Simulation summary

With DFT-PBEsol, we obtain for SrLaNaSSe2 (space group Cmcm) an electron band mass of 0.60 mₑ.
With DFT-PBEsol, we obtain for MgPbSn₂Te₄ (space group P2/m) (+3% biaxial strain in the (001) plane) (remark: without LO-TO splitting) a highest phonon wavenumber at q = 0 (without LO–TO splitting) of 157 cm^-1.
Calculations on VZr₂ (space group P6/mmm) with r²SCAN+D3(BJ)-ATM yield a cell volume per atom of 19.5 Å³ per atom.
With PET-OMAD-S+D3(BJ) (machine-learned potential), we obtain for GaBNAs (space group P6̄m2) (-1% biaxial strain in the (0001) plane) (remark: doubtful: it relaxed to a cell whose proportions differ from the given one's by over 8%) an elastic strain energy of 5.050 meV/atom and a mean biaxial stress (tension positive) of -5.545 GPa.
Calculations on AlNbO₄ (space group Pnc2) with AK13 yield a harmonic mean of the directional hole effective masses of 2.290 mₑ.
With DFT-HSE06, we obtain for Cs₃Au₃P₂ (space group R3̄m) a min. optical phonon freq. at Γ (imag. as negative) of 28.70 cm^-1.
Calculations on Mn2FeSn (space group F-43m) with DFT-HSE06 yield a min. optical phonon freq. at Γ (imag. as negative) of 121.1 cm^-1.
With DFT (LDA), we obtain for AlSiS (space group R-3m) (+1.5% biaxial strain in the (0001) plane, other dimensions held) an elastic strain energy of 4.574 meV/atom and a mean biaxial stress (tension positive) of 2.271 GPa.